Calculated properties

Formula  Space group  Case  Functional  Mean ²⁹Si NMR shielding [ppm]  σ(²⁹Si) spread between sites [ppm]
Al4SiO8  C2/m  element: Si  r2SCAN-L  491  0